* hydroxylated monoclinic ZrO2(-111), with 4.5 bridging OH per nm², surface O atom (bonded to H and Zr, and to Hf of the adsorbate; 0.2 Å above the adsorbate-free surface's top heavy atom) beside intact adsorbed Hf(NMe2)4, coverage 0.75 per nm²: r²SCAN ΔSCF on r²SCAN+rVV10 geometries (remark: its lab check passed, but had no case like this; a bond of the surface opens) O 1s core ionization energy (relative to the vacuum level of the surface with no adsorbate, calibrated using one experimental peak) 536.35 eV, XPS chemical shift of O 1s from the substrate component 1.69 eV, initial-state part of BE(O 1s) − BE(substrate O 1s) 0.74 eV, final-state relaxation term in BE(O 1s) − BE(substrate O 1s) 0.95 eV
* C-type Y2O3, aluminum-aluminum pair (Al_{Y}–Al_{Y}), charge +1, spin 1/2, on the Y site with 6 O at a mean 2.28 Å and the Y site with 6 O at a mean 2.28 Å, about C1 symmetry, nucleus: O with 1 Al at 1.85 Å and 3 Y at 2.34 to 2.38 Å, 2.48 Å from the atom with the most spin: r²SCAN on HSE06 geometries (remark: a lower, rearranged state exists) quadrupolar coupling constant χ of oxygen-17 -1.46 MHz, ∫(ρ↑ − ρ↓) dV over the atom's Voronoi cell 0.119 electrons
* GaSe multilayer (N = 4) with stacking sequence (AbbA)(BaaB)(AccA)(CaaC), sites lettered from the bottom, anions in capitals: HSE06-D3(BJ) on r²SCAN+rVV10 geometries (remark: not checked against measurements) potential step (top vacuum minus bottom vacuum) -15.8 mV, out-of-plane polarization P_2D (positive upward) -0.140 pC/m
* Zr in P6_3/mmc, substitutional iron atom: r2SCAN (remark: not checked against measurements) solution energy of Fe relative to bulk Fe 0.97 eV
* β-Ga2O3, substitutional potassium on the gallium site, on the Ga site with 6 O neighbours at a mean 2.00 Å, net spin 1 μB at charge -1 and 0 μB at charge -2: HISS (remark: one charge is never the lowest (negative U); this method missed its lab check) charge-state transition level (1−/2−) referenced to the VBM 2.21 eV, charge-state transition level (1−/2−) under the CBM 3.18 eV
* the reaction SiH3CH3* → CH3* + SiH3* on Ni/Si-terminated NiSi(111) precovered with 1.3 iPr-amd per nm², 1.54 nm² cell, iPr-amd: N,N'-diisopropylacetamidinate: rev-vdW-DF2 (remark: this method missed its lab check on clean surfaces' barriers; an adsorbed state may be short-lived; only an estimate, as no saddle converged) forward barrier Ea,fwd, referenced to the adsorbed reactant 1.23 eV
* YAl3N4 in Cm, substitutional cadmium on the aluminum site, an ordered alloy, on the 2a site with 4 N neighbours at a mean 1.96 Å: DD-RSH-CAM (remark: a lower state may be missing; this method missed its lab check on levels) emission bandwidth at 300 K for electron capture by a center of charge 0 0.53 eV
* rutile SnO2 in P42/mnm, Ta on Sn's site next to Zn on Sn's site, charge 0, spin 1/2, about Cs symmetry, nucleus: Sn with 6 O at 2.05 to 2.08 Å, 4.8 Å from the atom with the most spin, mean of 2 alike: r²SCAN on HSE06 geometries ∫(ρ↑ − ρ↓) dV over the atom's Voronoi cell 0.000 electrons
* SiH2F adsorbed on Pt(111): rev-vdW-DF2 q_ads (Bader) 0.56 e, work function shift on adsorption at 1 adsorbate per 1.29 nm² 0.02 eV, highest-frequency harmonic mode of the adsorbate 2140 cm-1
* unsupported 6-cation-layer (100) slab cleaved from ferroelectric o-Hf0.5Zr0.5O2 (Pca21), polar axis c, Hf and Zr in alternate planes, 1×2 cell, bare, doped with 1 Be for Hf and 1 O vacancy per 51 Å² cell, dopants in the middle layers: r²SCAN on r²SCAN+rVV10 geometries (remark: not checked against measurements; the doped film is only metastable; includes a rearrangement of a face) energy of solution per Be ion, wurtzite BeO taken up, monoclinic HfO2 given off 3.156 eV per Be
* the gas-phase dissociative electron attachment e⁻ + PdCpH → PdH⁻ + Cp: ωB97M-V//ωB97X-D3(BJ) (remark: not checked against measurements) minimum energy thermochemically required for the reaction at 0 K 0.90 eV
* Ru in P6_3/mmc, fluorine atoms randomly occupying ruthenium lattice sites, 3.1 per 100 lattice sites: PBEsol (remark: many defects may have changed form on relaxing) typical dNN(F–F) 2.74 Å, typical nearest-neighbor distance from F to Ru 2.19 Å, typical dNN(Ru–Ru) 2.60 Å
* zinc-blende InP, substitutional cerium on the indium site: HSE06 (remark: not checked against measurements) single stable charge state of the dopant 0.00 e
* fluorinated α-Al2O3(0001), with 10.2 F per nm², ligand transfer F* + SiCl3(CH3) → Cl* + SiFCl2(CH3), which hands Cl to a top Al atom (originally bonded to 2 O and 2 F), 1.37 nm² cell: RPBE//r²SCAN+rVV10 (remark: not checked against measurements; the starting site has a lower form) energy of the deepest well located, relative to the separated reactants 0.05 eV, ΔE (most strongly bound state found → separated products) -0.24 eV
* F-doped amorphous Ga-Zn-O (one F_O, Ga:Zn = 1:2), mean over sites: HSE06 (remark: a learned potential made the glass; not checked against measurements) Fermi level, counted upwards from the conduction band minimum, at which the ion takes two electrons and parts into a neutral O vacancy and a distant ion (charge +1) 0.22 eV
* perovskite SrZrO3 with 1 Mg for Sr in 8 formula units, stress-free, space group Pm, pseudocubic axes a ≤ b ≤ c: LDA (remark: not checked against measurements; includes local shifts around the defects) average Zr polar off-centering along a 0.030 Å, average b-axis polar displacement of zirconium atoms 0.000 Å, average polar shift of Zr in the c direction 0.065 Å, P_ionic from formal oxidation states 15.9 μC/cm2